{"compound": "Rb4Al5In", "space_group": "Imm2", "method": "PBEsol+D3(BJ)", "density of states within about 0.4 eV of the Fermi level [states/eV per atom]": 0.176}
{"compound": "HfZr4TiN6", "space_group": "P3m1", "method": "HISS", "density of states within about 0.4 eV of the Fermi level [states/eV per atom]": 0.267}